We ran r2SCAN+U+rVV10 on FeOsCl₈ in P2/c, no. 13 and found that its max. atomic moment is 4.04 Bohr magnetons, its magnetisation μ0M is 0.00 T and its magnetic energy difference ΔE = E_other − EFM (lowest-energy other order) is -28 meV per magnetic atom. We ran PBE on EuRe4B4 in P42212 and found that its max. atomic moment is 6.48 Bohr magnetons, its magnetisation μ0M is 0.65 T, its absolute value of the spin polarization at EF is 29 % and its magnetic energy difference ΔE = E_other − EFM (lowest-energy other order) is 0.0 meV per magnetic atom. When NiMnCrO₄ in Imma, no. 74 is calculated with r2SCAN+U (remark: the magnetic order is undecided), the max. atomic moment is 3.33 Bohr magnetons, the magnetisation μ0M is 0.32 T, the absolute value of the spin polarization at EF is 100 % and the magnetic energy difference ΔE = E_other − EFM (lowest-energy other order) is -51.4 meV per magnetic atom. We ran r2SCAN on Eu5Nb4VO20 in I41/a (remark: the magnetic order is undecided) and found that its max. atomic moment is 5.97 Bohr magnetons and its magnetisation μ0M is 0.91 T.